Calculated properties

[B2GP-PLYP-D3(BJ)//ωB97X-D3(BJ)] gaseous RhMeCl⁻, triplet, anion of: chloro(methyl)rhodium (remark: the singlet is spin-contaminated, so the true gap is probably about twice this): E(singlet) − E(triplet) = 0.36 eV
[PBE0-D3(BJ)//ωB97X-D3(BJ)] gaseous Sb(NMe2), name: (dimethylamido)antimony (remark: the singlet is spin-contaminated, so the true gap may differ much; a ground state's spin is unsure): E(singlet) − E(triplet) = 0.12 eV
[ωB97M-V//ωB97X-D3(BJ)] gaseous Ti(NH2)(NMe2)2⁻, triplet, anion of: amidobis(dimethylamido)titanium (remark: the singlet is spin-contaminated, so the true gap may differ much; a ground state's spin is unsure; the ion is at best metastable): E(singlet) − E(triplet) = 0.03 eV
[PBE0-D3(BJ)//ωB97X-D3(BJ)] gaseous W(O)H⁺, triplet, cation of: hydridooxotungsten (remark: the singlet is spin-contaminated, so the true gap is probably about twice this): E(singlet) − E(triplet) = 0.40 eV
[PBE0-D3(BJ)//ωB97X-D3(BJ)] gaseous MoCpCl(CO), name: carbonylchloro(cyclopentadienyl)molybdenum (remark: the singlet is spin-contaminated, so the true gap is probably about twice this): E(singlet) − E(triplet) = 0.20 eV
[r²SCAN-D4//ωB97X-D3(BJ)] gaseous RhOBr2⁻, triplet, anion of: dibromooxorhodium (remark: the singlet is spin-contaminated, so the true gap is probably about twice this): E(singlet) − E(triplet) = 0.27 eV
[B2GP-PLYP-D3(BJ)//ωB97X-D3(BJ)] gaseous MoOClI, name: chloroiodooxomolybdenum (remark: the singlet is spin-contaminated, so the true gap is probably about twice this): E(singlet) − E(triplet) = 0.26 eV
[r²SCAN-D4//ωB97X-D3(BJ)] gaseous WClBr4⁻, triplet, anion of: tetrabromochlorotungsten (remark: the singlet is spin-contaminated, so the true gap is probably about twice this): E(singlet) − E(triplet) = 0.33 eV
[r²SCAN-D4//ωB97X-D3(BJ)] gaseous Co(SiCl3)(CO)2, name: dicarbonyl(trichlorosilyl)cobalt (remark: a ground state's spin is unsure): E(singlet) − E(triplet) = -0.38 eV
[ωB97M-V//ωB97X-D3(BJ)] gaseous RhO3⁺, triplet, cation of: rhodium trioxide (remark: the singlet is spin-contaminated, so the true gap may differ much; a ground state's spin is unsure; spin-contaminated): E(singlet) − E(triplet) = 0.13 eV
[PBE0-D3(BJ)//ωB97X-D3(BJ)] gaseous NbO⁺, triplet, cation of: niobium monoxide (remark: the singlet is spin-contaminated, so the true gap is probably about twice this): E(singlet) − E(triplet) = 0.29 eV
[PBE0-D3(BJ)//ωB97X-D3(BJ)] gaseous TaF(NH2)⁻, triplet, anion of: amidofluorotantalum (remark: the singlet is spin-contaminated, so the true gap is probably about twice this; a ground state's spin is unsure): E(singlet) − E(triplet) = 0.23 eV
[B2GP-PLYP-D3(BJ)//ωB97X-D3(BJ)] gaseous TiO, name: titanium monoxide (remark: the singlet is spin-contaminated, so the true gap is probably about twice this): E(singlet) − E(triplet) = 0.22 eV
[ωB97M-V//ωB97X-D3(BJ)] gaseous MoCp2H⁺, triplet, cation of: bis(cyclopentadienyl)hydridomolybdenum (remark: the singlet is spin-contaminated, so the true gap is probably about twice this): E(singlet) − E(triplet) = 0.32 eV
[r²SCAN-D4//ωB97X-D3(BJ)] gaseous TaH4⁻, triplet, anion of: tantalum tetrahydride (remark: the singlet is spin-contaminated, so the true gap is probably about twice this): E(singlet) − E(triplet) = 0.39 eV
[ωB97M-V//ωB97X-D3(BJ)] gaseous TaI3, name: tantalum triiodide (remark: the singlet is spin-contaminated, so the true gap may differ much; a ground state's spin is unsure): E(singlet) − E(triplet) = 0.11 eV
[B2GP-PLYP-D3(BJ)//ωB97X-D3(BJ)] gaseous MoMeCl4⁻, triplet, anion of: tetrachloro(methyl)molybdenum (remark: the singlet is spin-contaminated, so the true gap is probably about twice this): E(singlet) − E(triplet) = 0.38 eV
[PBE0-D3(BJ)//ωB97X-D3(BJ)] gaseous Sn(hmds)⁻, triplet, anion of: (bis(trimethylsilyl)amido)tin (remark: the singlet is spin-contaminated, so the true gap is probably about twice this): E(singlet) − E(triplet) = 0.21 eV
[PBE0-D3(BJ)//ωB97X-D3(BJ)] gaseous Ti(OiPr)⁺, triplet, cation of: isopropoxotitanium (remark: the singlet is spin-contaminated, so the true gap is probably about twice this): E(singlet) − E(triplet) = 0.43 eV
[B2GP-PLYP-D3(BJ)//ωB97X-D3(BJ)] gaseous ReMe4⁺, triplet, cation of: tetramethylrhenium (remark: the singlet is spin-contaminated, so the true gap is probably about twice this): E(singlet) − E(triplet) = 0.42 eV
[B2GP-PLYP-D3(BJ)//ωB97X-D3(BJ)] gaseous TaHCl⁻, triplet, anion of: chlorohydridotantalum (remark: the singlet is spin-contaminated, so the true gap is probably about twice this; a ground state's spin is unsure): E(singlet) − E(triplet) = 0.25 eV
[r²SCAN-D4//ωB97X-D3(BJ)] gaseous TiI2, name: titanium diiodide (remark: the singlet is spin-contaminated, so the true gap is probably about twice this): E(singlet) − E(triplet) = 0.48 eV
[ωB97M-V//ωB97X-D3(BJ)] gaseous ZrMeCl, name: chloro(methyl)zirconium (remark: the singlet is spin-contaminated, so the true gap may differ much; a ground state's spin is unsure): E(singlet) − E(triplet) = 0.05 eV
[ωB97M-V//ωB97X-D3(BJ)] gaseous P(OEt), name: ethoxophosphorus (remark: the singlet is spin-contaminated, so the true gap is probably about twice this): E(singlet) − E(triplet) = 0.27 eV